crystal & system & functional & remark & initial-state O 1s binding-energy shift (relative to its element's mean in the defect-free film) [eV] & initial-state O 1s binding-energy shift (relative to the same atom without the defect) [eV] \\
\hline
amorphous indium gallium zinc oxide with an atomic ratio of In:Ga:Zn = 4:1:1 & O atom (bonded to 3 In and 1 Ga; 3.75 Å from the defect) at an O vacancy holding one H (charge -1; as H on metal; the missing O was bonded to 2 In, 1 Ga and 1 Zn; nearest metals Zn at 1.8 Å, In at 1.8 Å, Zn at 2.5 Å, In at 2.7 Å and In at 3.5 Å) & DFT (r2SCAN) & not checked against measurements; a learned potential made the glass; it may ionize in a larger cell; metals trap two of the electrons, and in HSE06 such forms are almost never as stable as charge +1; without the cell's charged background, about 0.2 eV higher per unit of positive charge; with the core hole its sign may differ & 0.05 & 0.09 \\